Hf₃ZrCr₂Mn₆ [R3m, rhombohedral] by LDA (remark: doubtful: it includes the strain energy of another functional's geometry) → mixing energy relative to Zr₂CrMn₃ and Hf₂CrMn₃ in the R3̄m structure 0.465 meV atom⁻¹